Calculated properties

According to r2SCAN+D3(BJ), thiourea (CH$_{4}$N$_{2}$S) phase VI has an electron band mass of 1.87 m₀.